DFT results

formula; space group; theory; atomic volume [A^3/atom]
tetragonal Ti-Cu-Ni compound TiCu2Ni2; I4/mmm; r2SCAN+rVV10; 11.9
rhombohedral magnesium lutetium iridium oxide MgLu2IrO6; R-3; SevenNet-l3i5 (machine-learned potential); 12.1